Simulation summary

Q: What does LDA give for HfO₂:(La,Nb) in the polar Pca2₁ phase, on 6.25% and 6.25% of cation sites respectively (film orientation (001), biaxial strain +2%, one Hf₂₈La₂Nb₂O₆₄ SQS, switching path: uniform, via tetragonal) (remark: not checked against measurements; the tetragonal structure is distorted)?
A: The energy of the reversed state relative to the start, with the dopants left in place is -5.3 meV per formula unit and the spontaneous polarization (half the charge switched along c) is 48.1 μC/cm².

Q: What does PBEsol give for o-Hf₀.₅Zr₀.₅O₂ (Pca2₁, polar) with 3.12% of O sites vacant and uncompensated (+2% biaxially strained (111) film, disorder represented by a single Hf₁₆Zr₁₆O₆₂ SQS, concerted polarization flip, polar and spacer layers exchanging roles) (remark: not checked against measurements)?
A: The energy of the reversed state relative to the start, with the dopants left in place is 11.6 meV per formula unit and the spontaneous polarization (half the charge switched along c) is 50.4 μC/cm².

Task: estimate the r²SCAN+rVV10 result for polar o-ZrO₂ with 6.25% of the cations replaced by In and 1.56% of the O sites left vacant as compensation (film orientation (111), biaxial strain +2%, one Zr₃₀In₂O₆₃ SQS, switching path: uniform, via tetragonal) (remark: not checked against measurements).
Answer: energy of the reversed state relative to the start, with the dopants left in place -4.1 meV per formula unit, spontaneous polarization (half the charge switched along c) 44.2 μC/cm² and spontaneous polarization (normal to the film) 25.2 μC/cm²